Computed values

At the r2SCAN meta-GGA level, Ag6HgF12 [R-3] shows a ρλ figure of merit along the worst transport axis of 102 ×10⁻¹⁶ Ω m² and a spin polarization of the current of -100 %.